r2SCAN on r2SCAN+rVV10 geometries gives a Cl atom (in Cl4Ta; bonded to Ta) of the adsorbed product of the step TaCl5 → TaCl4* + Cl* on clean Ru(0001) surface (areal coverage of 0.99 per square nanometer) (remark: the product may have lower forms) a Bader effective charge of chlorine in the ground state of -0.56 e, a net Bader charge of the core-ionized chlorine atom, core-hole charge included of 0.03 e and an adsorbate's uptake of Bader electrons in response to core ionisation (overstates the charge transfer) of 0.76.
r²SCAN gives interstitial Si in HfO2 (Pca21) (in the lowest form on its migration path) (remark: a rival form or path lies close; not checked against measurements) a P_min (q = 0), lowest principal value of the elastic dipole tensor P_ij (P > 0 for expansion) of 5.5 eV, an intermediate eigenvalue of the elastic dipole tensor in charge state 0 (positive for lattice expansion) of 20.3 eV and a largest principal value of the elastic dipole tensor in charge state 0 (positive for lattice expansion) of 28.5 eV.
B2GP-PLYP-D3(BJ)//ωB97X-D3(BJ) gives gaseous CoCl2(AsH3)⁺ (quintet, cation of: (arsine)dichlorocobalt) (remark: the triplet is spin-contaminated, so the true gap may differ much; a ground state's spin is unsure) an E(triplet) − E(quintet) of 0.21 eV.
HSE06-D3(BJ)//r2SCAN+rVV10 with a CCSD(T) cluster correction gives the etch step (*O)3SiF + COF2(g) → (*O)2SiF2 + *OCOF (COF2 breaking the Si-O back bond) on α-cristobalite SiO2(101) at a single-silanol coverage of 4.9 groups/nm² (A_cell = 1.63 nm²) (remark: r2SCAN+rVV10 missed its lab check on barriers) a ΔE‡ relative to the adsorbed reactants of 2.19 eV, a saddle-point energy relative to the separated-reactant asymptote of 1.77 eV and an energy barrier for the reverse reaction of 1.71 eV.
ωB97M-V//r2SCAN+rVV10 predicts that bis(ethylcyclopentadienyl)ruthenium adsorbed on a full inhibitor layer of acetylacetone (enol) (bound by Hacac + OH* → C5H7O2* + H2O; 3.6 per nm²) on amorphous Al2O3 surface with an OH density of 7.2 nm⁻² (in-plane cell area 1.11 nm²) (remark: not checked against measurements; crowded by its periodic images; one patch of a glass that a learned potential made; the slab has a lower form) has an adsorption energy for molecular (undissociated) adsorption, negative if favourable of -0.83 eV.
LAK on r2SCAN geometries gives an O atom (bonded to 1 In, 1 Ga and 1 Zn; to 2 In, 1 Ga and 1 Zn without the defect; 3.19 Å from the defect) at an O vacancy (charge +2; the missing O was bonded to 2 In and 2 Zn; nearest metals Zn at 2.3 Å, In at 2.5 Å, Zn at 2.6 Å, In at 3.1 Å and In at 3.3 Å) in amorphous mixed oxide of indium, gallium and zinc in the atomic proportions 4:2:3 (remark: such values missed their lab check; a learned potential made the glass) a ¹⁷O C_Q of 5.10 MHz.
ωB97M-V//ωB97X-D3(BJ) gives gaseous Ru(allyl)Br(CO)3 (name: (allyl)bromotricarbonylruthenium) a square root of the mean-square radius of the rearranged anion's excess-electron orbital of 2.0 angstrom.
RPBE//r2SCAN+rVV10 gives the reaction SiH4(g) → SiH3* + H* (dissociative adsorption; SiH3 goes to the Al adatom and H to the Al rest atom) at an adatom and the nearest rest atom (bare Al and bare Al) on 2×2 Al-adatom reconstruction of clean AlN(0001) (A_cell = 1.00 nm²) (remark: not checked against measurements) a binding energy of the reactant to the surface (negative if bound) of 0.03 eV.
PBE0-D3(BJ) predicts that the gas-phase reaction ZnMe2(thf) → ZnMe2 + THF (thf: tetrahydrofuran) (remark: not checked against measurements) has an enthalpy of bond dissociation at 298 K of 24.2 kJ mol⁻¹ and a ΔS_rxn at 298 K and 1 bar of 144 J/(mol K).
RPBE gives a 6-atom Pt cluster on Ir(111) (unreacted with the surface) (remark: the same calculation in r2SCAN+rVV10 missed its lab check; a larger cell may hold a lower, longer shape) an energy of the heaped or upright form less the flat-lying form of 0.95 eV.
B2GP-PLYP-D3(BJ)//ωB97X-D3(BJ) gives the gas-phase dissociative electron attachment e⁻ + Rh(C5Me5) → Rh⁻ + C5Me5 (remark: not checked against measurements; an atom's spin-orbit lowering may be too small) a thermochemical threshold at 0 K of 2.13 eV.
HSE06-D3//r2SCAN+rVV10 gives SiCl4 adsorbed on the clean La2O3(0001) surface of the hexagonal phase (coverage 0.83 per nm², reacted: split into SiCl3 (on La and O) and Cl (on La), 1 Si-Cl bond opened) (remark: not checked against measurements; other products may be lower) a reaction energy for chemisorption from the gas, with reaction at the surface (negative = exothermic) of -3.23 eV.